According to a mean-field microkinetic model on RPBE//rev-vdW-DF2 (worse than guessing on published processes), the Pt(CH3)2(cod)/CH3OH thermal ALD process for Pt on Pt(111) (doses: 10 Pa for 2 s then 100 Pa for 10 s, with 5 s purges, cod: 1,5-cyclooctadiene) (remark: this model missed its lab check; the precursor already loosens a ligand as it lands; the model has no sink for the precursor's carbon, so any that stays limits growth; no growth of Pt; that may be false, as this functional puts deposition too far uphill) has a net Pt gain per ALD cycle at a substrate temperature of 100 °C of 0.00 atoms/nm², a net Pt gain per ALD cycle at a substrate temperature of 200 °C of 0.00 atoms/nm², a net Pt gain per ALD cycle at a substrate temperature of 300 °C of 0.00 atoms/nm² and a net Pt gain per ALD cycle at a substrate temperature of 400 °C of 0.00 atoms/nm².